We ran PBEsol+SOC on NiRhF6 [R-3] (remark: doubtful: the moment doesn't fit the electron count, so bands are partly filled on this k-mesh) and found that its largest on-site spin moment is 1.686 μB and its magnitude of the largest atomic orbital magnetic moment is 0.137 μB. We ran HSE06 on the CuGdOSe (1 0 0) surface [P4/nmm, no. 129] (film 3.9 angstroms in thickness) and found that its largest on-site spin moment is 6.900 μB. We ran GAM on VMo2WTe8 [P3m1, no. 156] and found that its largest on-site spin moment is 1.113 μB. When MnMgCs2Cl6 [I4/mmm, no. 139] is calculated with r²SCAN+rVV10, the largest on-site spin moment is 4.572 μB. We ran mBEEF on OsBr4 [Cmmm, no. 65] and found that its largest on-site spin moment is 1.385 μB. When O-site As in rock-salt BaO [Fm-3m, no. 225] (1 of 16 replaced) is calculated with r2SCAN (remark: doubtful), the largest on-site spin moment is 0.541 μB. We ran HLE16 on Li2VGeO5 [P4/nmm] and found that its largest on-site spin moment is 1.347 μB. We ran HSE06 on the In2Co3O8 (1 1 0) surface [C2/m, no. 12] (film 9.9 angstroms in thickness) and found that its largest on-site spin moment is 2.252 μB.